r²SCAN+D3(BJ)-ATM predicts that a neutral Zn vacancy in zinc-blende ZnPo (32-atom cell, Po-rich) has a formation energy of 0.97 eV.
HSE06 gives a neutral O vacancy (3-fold site) in Sc6BiO12 (space group No. 148) (38-atom cell, from the pure elements) (remark: doubtful: it includes the strain energy of another functional's geometry) a formation energy of -2.49 eV.